Computed values

crystal & case & method & remark & result \\
\hline
metal/barrier/metal stack of fcc Ir(111), 4 atomic planes of NaCl-structure ZrN(001), and fcc Ir(111) & lowest layer named first, shared in-plane supercell holding 5:3:5 surface cells, peak strain 1.8%, angle between close-packed rows across the lower interface 14°, across the upper 14°, metal on both sides oriented alike & PBEsol + Landauer transport & the same calculation in r2SCAN missed its lab check on sharp joins of pure metals; an idealized interface & specific resistance 17.9 fΩ m²; mean electron reflection probability 97.2 %; Landauer conductance per area 0.05419 ×10¹⁵ S/m² \\
symmetric tilt boundary on the (10-11) plane of hcp zirconium, rotation axis [1-210] & - & LAK + Landauer transport & the same calculation in r2SCAN missed its lab check & specific resistance 2.63 fΩ m²; mean electron reflection probability 56.5 %; Landauer conductance per area 0.2147 ×10¹⁵ S/m² \\
asymmetric 24.2° tilt grain boundary about [0001], (8 -9 1 0)/(2 -1 -1 0) in hcp Ru & - & r2SCAN + Landauer transport & this method missed its lab check & specific resistance 0.751 fΩ m²; mean electron reflection probability (incident from the (8 -9 1 0) grain) 50.8 %; mean electron reflection probability (incident from the (2 -1 -1 0) grain) 53.4 %; Landauer conductance per area 0.6935 ×10¹⁵ S/m² \\
Σ53 (6-41)[11-2] symmetric tilt grain boundary in fcc Ir & - & r2SCAN + Landauer transport & this method missed its lab check; may not be converged & specific resistance 0.546 fΩ m²; mean electron reflection probability 52.6 %; Landauer conductance per area 0.9629 ×10¹⁵ S/m² \\
Cl-decorated C54 TiSi$_2$(001)/C54 TiSi$_2$(001) interface (3.4 Cl atoms nm⁻²) & stacking order from bottom to top, parallel close-packed directions, axes chosen so that a < b < c & PBEsol + Landauer transport & the same calculation in r2SCAN missed its lab check on sharp joins of pure metals; an idealized interface & specific resistance 2.05 fΩ m²; mean electron reflection probability 52.5 %; Landauer conductance per area 0.2556 ×10¹⁵ S/m² \\
bcc-W(110)/rs-TiN(111)/bcc-W(110) with an N-terminated, 3-atomic-layer TiN film & bottom-to-top order, commensurate at 10:9:10 surface unit cells, ≤1.3% strain, close-packed directions aligned & LAK + Landauer transport & the same calculation in r2SCAN missed its lab check on sharp joins of pure metals; an idealized interface & specific resistance 2.78 fΩ m²; mean electron reflection probability 66.4 %; Landauer conductance per area 0.2388 ×10¹⁵ S/m² \\
Σ33 (225)[1-10] symmetric tilt grain boundary in fcc Cu & - & PBEsol + Landauer transport & the same calculation in r2SCAN missed its lab check; may include another fault beside the boundary; a lower structure may exist; may depend on the cell's size; the boundary changed form in its last relaxation & specific resistance 0.103 fΩ m²; mean electron reflection probability 10.4 %; Landauer conductance per area 1.016 ×10¹⁵ S/m² \\
C11b MoSi$_2$(110)/O/C11b MoSi$_2$(110) junction with 15.5 O atoms/nm² & stack given from the bottom upwards, close-packed rows aligned & r2SCAN + Landauer transport & this method missed its lab check on sharp joins of pure metals; an idealized interface; sensitive to the cell, as the crystal has few channels; a lower structure may exist & specific resistance 81.0 fΩ m²; mean electron reflection probability 90.1 %; Landauer conductance per area 0.01113 ×10¹⁵ S/m² \\
Σ75 (3 -4 0)/(2 -11 10) asymmetric GB (52.2°) of CsCl-type RhAl with Rh occupying Al sites & most favorable arrangement found at an antisite density of 1.5 nm⁻² & r2SCAN + Landauer transport & this method missed its lab check on pure metals' clean boundaries & specific resistance 4.50 fΩ m²; mean electron reflection probability (incident from the (3 -4 0) grain) 65.3 %; mean electron reflection probability (incident from the (2 -11 10) grain) 65.2 %; Landauer conductance per area 0.1451 ×10¹⁵ S/m² \\
Ta (bcc)/Cu (fcc) heterojunction with (110)/(111) interface planes & mean of 3 small samples, listed from the bottom up, matched at 10:14 surface cells, strained by up to 1.6%, each crystal's close-packed rows turned from the last one's by 9°, with about 25% of the atoms exchanged at random between the two interfacial planes & r2SCAN + Landauer transport & this method missed its lab check on sharp joins of pure metals; the mixing is imposed, and needn't be stable & specific resistance 1.08 fΩ m² \\
45.0° [110] (-2 2 7)/(-5 5 3) asymmetric tilt grain boundary in CsCl-type RuAl & - & r2SCAN + Landauer transport & this method missed its lab check on pure metals' clean boundaries; a lower structure may exist & specific resistance 1.43 fΩ m²; mean electron reflection probability (incident from the (-2 2 7) grain) 65.2 %; mean electron reflection probability (incident from the (-5 5 3) grain) 66.7 %; Landauer conductance per area 0.4599 ×10¹⁵ S/m² \\
hcp Ru(0001) / Y-terminated CrB-type YSi(010) junction & layers listed bottom to top, 16:6 commensurate supercell, up to 1.4% strain, close-packed directions misaligned by 23° between successive crystals & PBEsol + Landauer transport & the same calculation in r2SCAN missed its lab check on sharp joins of pure metals; an idealized interface & specific resistance 3.73 fΩ m²; mean electron reflection probability (incident from the lower Ru) 89.7 %; mean electron reflection probability (incident from the upper YSi) 40.7 %; Landauer conductance per area 0.1748 ×10¹⁵ S/m² \\
bcc Mo(110)/CsCl-type NiAl(110) interface & layers listed bottom to top, 6:4 commensurate supercell, up to 2.5% strain, close-packed directions misaligned by 16° between successive crystals & r2SCAN + Landauer transport & this method missed its lab check on sharp joins of pure metals; an idealized interface & specific resistance 1.67 fΩ m²; mean electron reflection probability (incident from the lower Mo) 65.5 %; mean electron reflection probability (incident from the upper NiAl) 63.4 %; Landauer conductance per area 0.3868 ×10¹⁵ S/m² \\
the Σ11 (77-1)/(-5-57)[1-10] asymmetric tilt grain boundary in fcc Al & - & r2SCAN + Landauer transport & this method missed its lab check & specific resistance 0.409 fΩ m²; mean electron reflection probability (incident from the (77-1) grain) 35.4 %; mean electron reflection probability (incident from the (-5-57) grain) 36.9 %; Landauer conductance per area 0.8845 ×10¹⁵ S/m² \\
the hcp Ru(0001) / D023 Al3Zr(114) junction & listed from the bottom up, matched at 28:3 surface cells, strained by up to 1.1%, each crystal's close-packed rows turned from the last one's by 13° & r2SCAN + Landauer transport & this method missed its lab check on sharp joins of pure metals; an idealized interface & specific resistance 1.94 fΩ m²; mean electron reflection probability (incident from the lower Ru) 83.3 %; mean electron reflection probability (incident from the upper Al3Zr) 26.2 %; Landauer conductance per area 0.2822 ×10¹⁵ S/m² \\
complex stacking fault on (1 1 1) with displacement vector 1/6[1 1 -2] in L12 Al3Sc & - & r2SCAN + Landauer transport & this method missed its lab check on pure metals' clean boundaries & specific resistance 0.952 fΩ m²; mean electron reflection probability 34.1 %; Landauer conductance per area 0.3586 ×10¹⁵ S/m² \\